chlorine-passivated (2×1) reconstruction of the silicon (001) surface, outside the reaction site, reaction H2Se(g) → SeH* + H* (dissociative adsorption) at the two atoms of one dimer (bare Si and bare Si), 2.36 nm² supercell
functional: RPBE//r2SCAN+rVV10
remark: r2SCAN+rVV10 missed its lab check on barriers
transition-state energy relative to the adsorbed state: 0.12 eV
transition state energy with respect to the isolated reactants: -0.50 eV
activation energy for the back reaction: 1.65 eV

OCH$_3$-covered SiO$_2$(101) in the α-cristobalite phase with an areal density of 4.9 OCH$_3$/nm², reaction OMe* + SiMe3(NMe2) → NMe2* + SiMe3(OMe) (SiMe3(NMe2) = (dimethylamino)trimethylsilane), surface cell area 1.63 nm²
functional: r2SCAN+rVV10
remark: this method missed its lab check on barriers; a lower, reacted state exists
ΔE‡ (from the adsorbed state): 1.72 eV